rhombohedral Sn₂GeSi (space group R3̄m) | HSE | N(E) within ~0.2 eV of E_F 0.082 states/eV per atom
orthorhombic rhenium iron silicide ReFe₂Si₃ (space group Cmmm) | vdW-DF2 | N(E) within ~0.2 eV of E_F 0.613 states/eV per atom | electron spin polarization in an energy window around E_F -37.56 % | maximum site-projected spin moment 1.581 μ_B
tetragonal intermetallic Fe₂NiPd (space group P4/mmm) | r2SCAN+SOC | N(E) within ~0.2 eV of E_F 0.573 states/eV per atom | maximum site-projected spin moment 3.025 μ_B | maximum absolute local orbital moment 0.049 μ_B
hexagonal niobium aluminum nitride Nb₂AlN (space group P6₃/mmc), +2.4% biaxial strain in the (10-10) plane | PBEsol+D3(BJ)-ATM | N(E) within ~0.2 eV of E_F 0.298 states/eV per atom
YScTi2V2Ir4 (space group C222), -3% biaxial strain in the (001) plane | MVS | N(E) within ~0.2 eV of E_F 0.606 states/eV per atom
orthorhombic Ta₂SiGe (space group Pmmm) | revTPSS | N(E) within ~0.2 eV of E_F 0.412 states/eV per atom | avg. Fermi velocity v_F 8.179 10⁵ m/s
tetragonal intermetallic MnNi₂Al₅ (space group I4/mmm) | GGA-PBEsol | N(E) within ~0.2 eV of E_F 0.333 states/eV per atom | electron spin polarization in an energy window around E_F -6.62 % | maximum site-projected spin moment 2.348 μ_B | magnetocrystalline anisotropy energy (positive for an easy axis) 0.004 meV atom⁻¹ | magneto-crystalline anisotropy energy (MAE) per volume (positive values favour an easy axis) 0.051 MJ/m³ | μ_orb of the most magnetic element 0.013 μ_B
orthorhombic intermetallic MnRu₃Co₂ (space group Amm2) | BLYP | N(E) within ~0.2 eV of E_F 1.159 states/eV per atom